Calculated properties

Crystal	Space group	Case	Theory	Calculated E$_{gap}$ at the surface [eV]
orthorhombic TlAgS(100) slab	Pnma, #62	terminated by a half layer of Tl, with S beneath	DFT-r2SCAN	0.65
α-Ba$_2$ZrF$_8$(001) slab	-	F-terminated, with 2 F beneath	DFT-r2SCAN	6.15
rhombohedral Ba$_2$CaC$_6$O$_6$N$_6$(01-15) slab	R-3, #148	O-terminated, with O and N beneath	DFT-r2SCAN	4.56
trigonal KNaThF$_6$(01-11) slab	P-3, #147	F-terminated, with KF$_2$ beneath	DFT-r2SCAN	7.06